r²SCAN+rVV10 gives monoclinic C$_{8}$H$_{4}$O$_{4}$Sn in C2 a b-axis hole effective mass of 3.0 m_0 and a m$_{h}$* along a of 6.1 m_0.
r²SCAN+rVV10 predicts that chrysene (C$_{18}$H$_{12}$) has a b-axis hole effective mass of 1.8 m_0, an effective hole mass along a direction 6° from the a axis of 2.4 m_0 and a m* of holes at 6° from the normal to (001) of 3.9 m_0.
r²SCAN+rVV10 predicts that monoclinic K$_{4}$P$_{4}$SnSr$_{2}$ in Cc has a m* of holes at 5° from the normal to (001) of 0.46 m_0, a b-axis hole effective mass of 3.0 m_0 and an effective hole mass along a direction 5° from the a axis of 4.0 m_0.
r²SCAN+rVV10 gives tetragonal K$_{2}$Li$_{2}$Se$_{4}$Ti in I$\bar{4}$2m an ab-plane hole mass of 1.8 m_0.